Simulation summary

r2SCAN molecular dynamics predicts that the aluminum recoil atom in hexagonal AlN [P63mc, no. 186] (wurtzite, coordinated by 4 N, 192-atom supercell at 0 K, recoil direction about 3° from [0001] and 3° from the direction to a bonded neighbor, impact parameter 0.1 Å with the N atom 1.9 Å ahead, single trajectory at a recoil energy of 106 eV) has a time of maximum potential energy of 59.9 fs, a displacement of the primary knock-on atom from its lattice site at maximum potential energy of 2.44 angstrom, a minimum Al–Al distance reached in the cell of 1.70 angstrom, a minimum Al–N distance reached in the cell of 0.93 angstrom and a minimum N–N distance reached in the cell of 1.21 angstrom.

r2SCAN molecular dynamics predicts that the selenium recoil atom in WSe2 (2H phase, W coordination 3, 150 atoms, 0 K, r2SCAN+rVV10 a and c, Miller-Bravais recoil direction [-0.18 -0.82 1 0.12], 50° from the nearest bond, impact parameter 0.8 Å relative to the W atom 4.1 Å ahead, one trajectory, recoil energy 51.4 eV) has a time of maximum potential energy of 246.8 fs, a displacement of the primary knock-on atom from its lattice site at maximum potential energy of 1.92 angstrom, a minimum Se–Se distance reached in the cell of 1.76 angstrom, a minimum Se–W distance reached in the cell of 1.65 angstrom and a minimum W–W distance reached in the cell of 2.25 angstrom.

r2SCAN molecular dynamics predicts that the oxygen recoil atom in InGaZnO4 (layered, Ga/Zn ordering, b < a < c, PKA with 2 Ga and 2 Zn nearest neighbours, 182 atoms at 0 K, fired in the [0.08 1 0.03] direction, 40° from the closest bond, track passing 0.6 Å from the O atom 3.2 Å ahead, one simulation of a 17.2 eV kick) (remark: may be off, as a trajectory didn't conserve energy well) has a time of maximum potential energy of 104.4 fs, a displacement of the primary knock-on atom from its lattice site at maximum potential energy of 2.39 angstrom, a minimum Ga–Ga distance reached in the cell of 2.82 angstrom, a minimum Ga–In distance reached in the cell of 3.20 angstrom, a minimum Ga–O distance reached in the cell of 1.45 angstrom and a minimum Ga–Zn distance reached in the cell of 2.34 angstrom.